Simulation summary

amorphous InGaZnO4 (cooled at 3 K/ps), O atom (bonded to 1 In, 2 Ga and 1 Zn; 3.78 Å from the defect) at an O vacancy (charge +2; the missing O was bonded to 3 Ga; nearest metals Ga at 1.7 Å, Ga at 2.1 Å, Ga at 2.7 Å, Ga at 2.7 Å and In at 3.3 Å)
functional: r2SCAN
remark: such values missed their lab check; a learned potential made the glass; includes a lasting rearrangement of the glass
oxygen-17 quadrupolar coupling C_Q: -2.95 MHz
asymmetry ηQ of the quadrupole coupling tensor: 0.54